Calculated properties

## stack of α-In2Se3-type Ga2Se3 (fourfold side down), α-In2Se3-type Ga2Se3 (fourfold side up) and α-In2Se3-type Ga2Se3 (fourfold side down) (bottom to top) in AbBcA BcAaB AbBcA stacking, anion positions in capital letters, lowest atomic plane first
rev-vdW-DF2 with spin-orbit coupling results
remark: not checked against measurements
change in average atomic-site electrostatic potential from layer 1 to layer 2 (numbered from the bottom up): 3.0 mV
change in average atomic-site electrostatic potential from layer 2 to layer 3 (numbered from the bottom up): -13.3 mV

## orthorhombic ZrSi (zirconium monosilicide) [No. 63], Si-rich by 0.2 at.%
RPBE + transition-state theory with r2SCAN vibrations results
remark: the same calculation in r2SCAN missed its lab check on diffusion in compounds; a lower path may exist
activation energy for net-transport (non-tracer) diffusion of whole formula units along the c axis at 300 °C: 4.03 eV
base-10 logarithm of the formula-unit diffusion coefficient for net, non-tracer transport parallel to c, in cm²/s, at 100 °C: -54.9
base-10 logarithm of the formula-unit diffusion coefficient for net, non-tracer transport parallel to c, in cm²/s, at 300 °C: -36.6
base-10 logarithm of the formula-unit diffusion coefficient for net, non-tracer transport parallel to c, in cm²/s, at 400 °C: -31.3

## amorphous Al2O3 on amorphous InGaZnO4, In atom (bonded to 4 O at 2.08 to 2.16 Å and 1 F at 2.30 Å; bonded to the added F; 0.6 Å into the amorphous Al2O3 from the interface) at an O vacancy with added F (charge +1; 2.3 Å into the amorphous Al2O3 from the interface) in a stack
PBEsol ΔSCF on HSE06 geometries results
remark: atoms' shifts narrowly missed their lab check; one small model of the interface
ΔBE (In 3d, same atom, with defect minus without): 0.39 eV
In 3d binding-energy shift excluding final-state screening, vs. the same atom with no defect: 0.38 eV
screening part of the defect-induced In 3d core-level shift (same atom, with vs. without the defect): 0.01 eV

## initially pristine α-Al₂O₃(0001) with HBr adsorbed at 7.3 nm⁻², reaction HBr(g) → HBr(surface, split or whole), 1.37 nm² surface cell
rev-vdW-DF2//r2SCAN+rVV10 results
remark: not checked against measurements; a rebuilt layer, which a real surface needn't reach
average reaction energy from zero to this coverage: -1.40 eV
mean differential reaction energy over the coverage step from 5.1 per nm² to this coverage: -0.16 eV

## HCl-induced splitting of GaCl₂(H₂O)-PH₂ (GaP model cluster) at its Ga–P bond under aqueous conditions, 1 M pre-complexed etchant, +3 explicit H2O, new metal-ligand bond forms first
ωB97M-V/SMD//B3LYP-D4 results
remark: this method missed its lab check; includes the metal's uptake of water; the metal may hold too few waters
electronic energy of the pre-reaction complex with respect to the separated reactants: -48.1 kJ/mol
electronic energy of the first transition state relative to the separated reactants (H transfer): -5.4 kJ/mol
electronic energy of the first intermediate relative to the separated reactants (with the bond whole and no new group other than water on the metal): -37.7 kJ/mol
Eel(TS2, Ga–Cl forming) − Eel(separated reactants): -35.7 kJ/mol
electronic energy, with respect to the isolated reactants, of the second intermediate with the bond unbroken and a new group other than H2O bound to the metal centre: -67.3 kJ/mol
electronic energy change from the separated reactants to transition state 3 (Ga-P bond dissociation): -66.8 kJ/mol

## amorphous InGaZnO_x (In/Ga/Zn molar ratio 3/2/1), O atom (bonded to 2 In and 1 Ga; 3.09 Å from the defect) at an O vacancy (charge 0; the missing O was bonded to 2 In, 1 Ga and 1 Zn; nearest metals Zn at 1.7 Å, Ga at 1.7 Å, In at 2.6 Å, In at 3.0 Å and In at 3.7 Å)
HSE06 on r2SCAN geometries results
remark: such values missed their lab check; a learned potential made the glass
¹⁷O NMR quadrupolar coupling parameter C_Q: 5.54 MHz

## an N vacancy near the interface of Si3N4 on the polar faces of GaN, 1.4 Å into the GaN from interface 1, the Ga face, (0001), of GaN against Si3N4, at a site bonded to 4 Ga
HSE results
remark: one site in one model; this method missed its lab check
isotropic 69Ga hyperfine splitting constant of the atom bearing the most spin density, in the +2 charge state: 62.2 MHz

## phosphosilicate glass with one P to eight Si (modelled as Si32P4O74), reaction P-O + HF → P-F + H-O of one molecule with one P-O bond, at one 1.58 Å bond picked for a low transition state, with the attacked P bonded to 4 O, and the leaving O to 1 P and 1 Si at an angle of 137° to the bond, with the molecule beside it, before it reacts
r2SCAN+rVV10 results
remark: the glass is a bond-switching model
partial charge of the attacked phosphorus from Bader analysis: 3.79 e
Bader charge q(O) of the leaving atom: -1.59 e
q_Bader(F of the molecule): -0.81 e
transferred-H Bader charge: 0.76 e

## Sc-doped polar orthorhombic ZrO₂ (Pca2₁) with Sc on 6.25% of cation sites and charge-compensating vacancies on 1.56% of O sites, (111) film, -3% biaxial strain, one Zr₃₀Sc₂O₆₃ SQS
r2SCAN+rVV10 results
average Z*_Born(Sc): 3.96 e
average Z*_Born(Zr): 5.35 e
average Z*_Born(O): -2.67 e

## Hf on In's site near the interface of amorphous HfO2 on amorphous In2O3, 3.0 Å into the amorphous In2O3 from interface 1
HSE results
remark: one site in one model; a metastable level; the glass itself may hold the carrier; includes a wider rearrangement of the stack; this method missed its lab check
defect level (+3/+2) above EV of a-In₂O₃: 1.63 eV

## (101) face of alpha-cristobalite SiO₂ carrying 4.9 hydroxyls per square nanometre as single silanols, N atom (in C9H17HfN2; bonded to 2 C and Hf; accepting an H bond from O; one of 2 alike) of the adsorbed product of the step O-H* + HfCp(NMe2)3 → O-Hf(C5H5)(NMe2)2* + HNMe2, coverage = 0.61/nm2
r2SCAN on r2SCAN+rVV10 geometries results
remark: the product may have lower forms
initial-state Bader charge of N (no core hole): -1.30 e
final-state partial charge on N from Bader analysis, including the charge of the core hole: -1.21 e
extra electrons in the adsorbate's Bader volumes with the core hole relative to the ground state (overestimate of charge transfer): 0.14

## gaseous HfCl2I, name: dichloroiodohafnium
binary-encounter-Bethe (BEB) theory on Hartree-Fock orbitals with an ωB97M-V threshold results
remark: not checked against measurements; Hartree-Fock's electronic state may differ from DFT's
total electron-impact ionization cross section at 8 eV: 0.0205 Å²
total electron-impact ionization cross section at 10 eV: 0.285 Å²
total electron-impact ionization cross section at 12 eV: 0.912 Å²
total electron-impact ionization cross section at 15 eV: 3.13 Å²
total electron-impact ionization cross section at 20 eV: 7.15 Å²
total electron-impact ionization cross section at 30 eV: 11.7 Å²

## Ga-As bond-breaking step in wet etching of GaAs (modeled by the Ga(OH)₂(H₂O)-AsH₂ cluster) by liquid water, 1 further explicit water, in pure water, hydrolysis
B3LYP-D4/C-PCM results
remark: this method missed its lab check; the metal has fewer neighbors than in many solids, so may react far more easily than its film; the metal may hold too few waters; ωB97M-V's barriers on metals are below measured ones
Gibbs energy change at 25 °C on going from the structure at the foot of the ωB97M-V barrier to the one at its top: 69.0 kJ/mol

## antipolar orthorhombic (Pbca) Hf0.5Zr0.5O2 with Be on 9.38% of the cation sites and compensating vacancies on 4.69% of the O sites, stress-free, one quasi-random Zr15Hf14Be3O61 cell
r2SCAN+rVV10 results
effective coordination number of O: 3.0
average bond length lav of O: 2.047 angstrom

## neutral H atom interacting with a neutral Ni atom in vacuum, head-on impact, CM-frame energies, lowest electronic state obtained
scalar-relativistic LDA results
remark: not checked against measurements
distance of closest approach at 1000 eV: 0.1565 angstrom
distance of closest approach at 3000 eV: 0.0781 angstrom

## gas-phase dissociative ionization e⁻ + PH2Ph → PH2 + Ph⁺ + 2 e⁻
PBE0-D3(BJ)//ωB97X-D3(BJ) results
remark: not checked against measurements
thermodynamic threshold energy at 0 K: 11.66 eV

## clean Si(100)-p(2×2) surface with asymmetric dimers, Zr atom (in Cl2Zr; bonded to 2 Cl, and to 3 Si of the surface) of reacted ZrCl4 (split into Cl2Zr (on Si) and 2 × Cl (on Si)), coverage = 0.85/nm2
r2SCAN on r2SCAN+rVV10 geometries results
remark: other products may be lower; less sure, as electrons probably drifted into a level that the hole pulls down
final-state partial charge on Zr from Bader analysis, including the charge of the core hole: 1.54 e
extra electrons in the adsorbate's Bader volumes with the core hole relative to the ground state (overestimate of charge transfer): 0.95

## ZrCp(NMe2)3 adsorbed on 4H-SiC(0001), with one H on each top Si atom, undissociated, 1.02 molecules/nm²
r2SCAN+rVV10 results
d_min(H_ads···H_surf), nonbonded: 2.32 angstrom
maximum adsorption-induced Zr–C bond length change: -0.043 angstrom
maximum adsorption-induced Zr–N bond length change: 0.027 angstrom

## Pt(111)/a-HfO₂/Pt(111), model's 3 Hf atoms bonded to five O and two Pt in the amorphous HfO2 in a stack
PBEsol on r2SCAN geometries results
remark: atoms' shifts narrowly missed their lab check; one small model of the interface; the stack has a lower, rebuilt form; the shift's zero is unsure by a few tenths of an eV; the frozen core made Hf's shifts 21% too large in test molecules
mean hafnium 4f core-level binding-energy shift (initial state) from the average over the amorphous HfO₂ region 3 to 5.5 Å from the metal: -0.12 eV
minimum initial-state Hf 4f binding energy minus the mean value in the amorphous HfO₂ layer 3–5.5 Å from the metal: -0.21 eV
maximum initial-state Hf 4f core-level shift relative to the mean line in amorphous HfO₂ 3 to 5.5 Å from the metal: -0.05 eV

## rhombohedral Lu1 Mo6 Se8 [No. 148], r2SCAN-relaxed structure
HSE06 + Boltzmann transport with a constant relaxation time results
remark: the same calculation in r2SCAN missed its lab check on Hall coefficients for a constant mean free path; the mean Hall coefficient's sign depends on the scattering that is assumed; so anisotropic that a polycrystal's value can lie far from the mean
ordinary RH at 295 K (H ∥ a, low-field limit, negative if electron-like): 13.6 ×10⁻¹⁰ m³/C
low-field ordinary Hall coeff. (295 K, B ∥ c, n-type negative): -31.9 ×10⁻¹⁰ m³/C
295 K ordinary Hall coeff. (low field, avg. over directions, − for electrons, + for holes): -1.56 ×10⁻¹⁰ m³/C

## zinc blende Al0.67Sc0.33N with Gd on 16.7% of the cation sites, stress-free, one quasi-random Al24Sc16Gd8N48 cell
r2SCAN+rVV10 results
effective coordination number of Al: 4.0
average bond length lav of Al: 1.929 angstrom
effective coordination number of Sc: 4.0
average bond length lav of Sc: 2.086 angstrom
effective coordination number of Gd: 4.0
average bond length lav of Gd: 2.251 angstrom

## rutile-structured TiO₂ with Ti-site co-substitution of 1 Ga and 1 Ta per 16-f.u. supercell, lowest arrangement found, stress-free, space group Fmmm, the ideal rutile cell's axes a ≤ b
LDA results
remark: the same calculation in r2SCAN+rVV10 missed its lab check; undoped rutile TiO2 comes out much too soft
soft phonon frequency for polarization along a: 64 cm⁻¹
soft-mode frequency ωs in the b direction: 64 cm⁻¹
soft TO mode frequency for E ∥ c: 75 cm⁻¹
relative contribution of the soft mode to the lattice dielectric constant along a: 0.21
ratio of the soft-mode dielectric strength to the ionic permittivity along b: 0.21
fraction of the c-axis ionic permittivity due to the soft mode: 0.25

## solid Ti(mmp)2(OtBu)2, molecular crystal, space group P212121, 4 formula units per primitive cell, hypothetical packing copied from the Hf analogue, an ordered model of a disordered crystal
r2SCAN-D4//rev-vdW-DF2 results
remark: the same calculation in rev-vdW-DF2 missed its lab check on differences between like compounds
static sublimation energy without vibrational contributions: 106.6 kJ/mol
estimated sublimation enthalpy ΔH_sub at 298 K (static ΔE_sub − 2RT): 101.6 kJ/mol
static sublimation energy (D4 dispersion term only): 80.0 kJ/mol

## cubic TiN (titanium(III) nitride) [No. 225], Pd diffusion by exchange with a vacancy, substituting for N, as a complex with a vacant N site
r²SCAN results
remark: not checked against measurements
solute–vacancy binding energy (positive = attractive): 0.05 eV

## the reaction HCO* → CO* + H* on Si-terminated MnP-type RhSi(011) (axes b < a < c)
rev-vdW-DF2 results
breaking C-H bond distance at the TS: 1.44 angstrom
magnitude of the imaginary vibrational wavenumber at the saddle point, slab kept rigid: 504 cm⁻¹
net Bader charge on the adsorbate in the activated complex: -0.25 e
ΔE_ZPE‡ for the forward reaction: -0.15 eV

## orthorhombic Na2 Tl1 [No. 20], at the r2SCAN equilibrium geometry, lattice constants ordered a < c < b
r2SCAN + spin-orbit coupling + Boltzmann transport with a constant mean free path results
remark: not checked against measurements; its Fermi surface is small, so slight doping could change this greatly
orbital contribution to the transverse MR ratio (3-axis avg., B·λ = 100 T·nm): 4.7 %
orbital contribution to the transverse MR ratio (3-axis avg., B·λ = 1000 T·nm): 140 %
longitudinal Lorentz-force magnetoresistance Δρ/ρ0 (three-axis mean, B × mean free path = 100 T nm): 1.5 %
longitudinal Lorentz-force magnetoresistance Δρ/ρ0 (three-axis mean, B × mean free path = 1000 T nm): 18 %

## pristine (0001) facet of Co, ordered monolayer of the carboxylic acid C9H18O2 (R-COOH → RCOO* + ½ H2, R = octyl)
r2SCAN+rVV10 on rev-vdW-DF2 geometries results
remark: not checked against measurements; a small difference, which magnifies errors
incremental reaction energy per added molecule (3.81 → 4.76 nm⁻², negative if exothermic): -1.7 eV
incremental reaction energy per added molecule (4.76 → 5.44 nm⁻², negative if exothermic): -1.5 eV

## neutral Al atom interacting with a neutral Se atom in vacuum, lowest-energy electronic solution found, vs. two non-interacting atoms
scalar-relativistic LDA results
remark: not checked against measurements
interatomic potential at 2 Å: -4.406 eV

## SiOC(CH₃)(CHC(CH₃)(O)) adsorbed on the Ru(0001) surface
rev-vdW-DF2 results
remark: some starts fell apart, so it may be short-lived
net adsorbate charge (Bader partitioning of the electron density): -0.16 e
Δφ on adsorption at 1.02 nm² per adsorbate: -0.64 eV
highest adsorbate normal-mode frequency (harmonic approximation): 3018 cm⁻¹

## free-standing (0001) film of 4 cation layers cut from hexagonal (P-3m1) La2O3, Miller indices referred to a 3.9 × 3.9 × 6.1 Å cell, 2×2 surface cell, 5 H₂O adsorbed per 53 Å² cell on each surface
PBEsol on r2SCAN+rVV10 geometries results
remark: the same calculation in r2SCAN+rVV10 missed its lab check; the film left that phase as it relaxed, and what it became depends on the search; the phase may yet survive in DFT
[E(slab + n H₂O) − E(bare slab) − n E(H₂O)]/n: -1.192 eV

## monoclinic zirconium(IV) oxide, Zn substituting for Zr, q = -2, w/o free-carrier scattering, directional avg.
PBEsol (partly with r2SCAN force constants) + T-matrix and Boltzmann transport results
remark: the same calculation in r2SCAN missed its lab check on dopants that give free carriers; the defect's scattering is probably a little low; the host's anharmonic force constants fit less well than usual
defect concentration for a 10% reduction in lattice thermal conductivity at 300 K: 3.4e+19 cm^-3
defect concentration for a 50% reduction in lattice thermal conductivity at 300 K: 6e+20 cm^-3

## loss of one H atom from adsorbed CH₂CH(O)CHCH to the Ir(111) surface, leaving CH₂CH(O)CHC* and H*
RPBE//rev-vdW-DF2 results
activation energy (Ea) relative to the adsorbed reactant state: 0.17 eV